We ran r²SCAN on PtRuO₄ (space group Cmmm, #65) and found that its shear modulus μ is 97.0 GPa, its Young's modulus of elasticity is 259 GPa, its Poisson's ratio ν is 0.34, its density is 9.30 g/cm^3, its bulk modulus B is 259 GPa and its universal anisotropy index A^U is 4.5.
We ran r²SCAN on LaAsP₄ (space group P2₁/m, #11) and found that its shear modulus μ is 30.1 GPa, its Young's modulus of elasticity is 77.3 GPa, its Poisson's ratio ν is 0.28, its density is 4.05 g/cm^3, its bulk modulus B is 53.5 GPa and its universal anisotropy index A^U is 1.0.
When Ca₃Al₃SbSi₂O₁₄ (space group P321, #150) is calculated with r²SCAN, the shear modulus μ is 49.8 GPa, the Young's modulus of elasticity is 131 GPa, the Poisson's ratio ν is 0.31, the density is 3.66 g/cm^3, the bulk modulus B is 116 GPa and the universal anisotropy index A^U is 0.19.
We ran r²SCAN on La₃Ga₃Al₂SnO₁₄ (space group P321, #150) and found that its shear modulus μ is 50.4 GPa, its Young's modulus of elasticity is 135 GPa, its Poisson's ratio ν is 0.34, its density is 5.62 g/cm^3, its bulk modulus B is 138 GPa and its universal anisotropy index A^U is 0.28.
When Mn2CoGe (space group Imm2) is calculated with r²SCAN, the shear modulus μ is 43.3 GPa, the Young's modulus of elasticity is 115 GPa, the Poisson's ratio ν is 0.33, the density is 7.65 g/cm^3, the bulk modulus B is 114 GPa and the universal anisotropy index A^U is 8.2.
When Mn₃Co₅ (space group Cmmm, #65) is calculated with r²SCAN, the shear modulus μ is 115 GPa, the Young's modulus of elasticity is 288 GPa, the Poisson's ratio ν is 0.25, the density is 8.22 g/cm^3, the bulk modulus B is 193 GPa and the universal anisotropy index A^U is 0.33.
When Sr4Zr3O10 (space group Pbca) is calculated with r²SCAN, the shear modulus μ is 73.1 GPa, the Young's modulus of elasticity is 187 GPa, the Poisson's ratio ν is 0.28, the density is 5.27 g/cm^3, the bulk modulus B is 144 GPa and the universal anisotropy index A^U is 0.08.
When LaRuCuGa₂ (space group P4/nmm, #129) is calculated with r²SCAN, the shear modulus μ is 33.1 GPa, the Young's modulus of elasticity is 88.8 GPa, the Poisson's ratio ν is 0.34, the density is 7.87 g/cm^3, the bulk modulus B is 93.3 GPa and the universal anisotropy index A^U is 0.23.
When MgAgAu₄Al₂ (space group R-3m, #166) is calculated with r²SCAN, the shear modulus μ is 18.8 GPa, the Young's modulus of elasticity is 53.8 GPa, the Poisson's ratio ν is 0.43, the density is 12.1 g/cm^3, the bulk modulus B is 125 GPa and the universal anisotropy index A^U is 13.
We ran r²SCAN on ScZn₁₂ (space group I4/mmm, #139) and found that its shear modulus μ is 58.1 GPa, its Young's modulus of elasticity is 146 GPa, its Poisson's ratio ν is 0.25, its density is 7.22 g/cm^3, its bulk modulus B is 97.3 GPa and its universal anisotropy index A^U is 0.18.
When La₂MgCu (space group P4/mmm, #123) is calculated with r²SCAN, the shear modulus μ is 16.4 GPa, the Young's modulus of elasticity is 43.4 GPa, the Poisson's ratio ν is 0.33, the density is 5.47 g/cm^3, the bulk modulus B is 41.0 GPa and the universal anisotropy index A^U is 1.5.
We ran r2SCAN+rVV10 on CaAl₂Te₄ (space group I422, #97) and found that its shear modulus μ is 15.4 GPa, its Young's modulus of elasticity is 39.8 GPa, its Poisson's ratio ν is 0.29, its density is 4.58 g/cm^3, its bulk modulus B is 30.4 GPa and its universal anisotropy index A^U is 3.2.